B3LYP-D4/C-PCM with 12 explicit outer waters run on monocation [Co(C₆H₆O₇)(H₂O)₃]⁺ in water solution, octahedral, singlet, ligand bound by 1 alcohol OH and 2 carboxyl O, protonated at carboxyl O and coordinated alcohol O; ligand, in any protonation state: citrate (remark: a species may have a lower form) finished: mean cobalt–carboxyl oxygen bond length = 1.889 Å, mean bond length from Co to the ligand's alcohol OH = 1.901 Å, ⟨r(Co–OH2)⟩ = 1.923 Å, count of donated hydrogen bonds to outer-sphere water = 8, number of hydrogen bonds accepted from outer-sphere water molecules = 3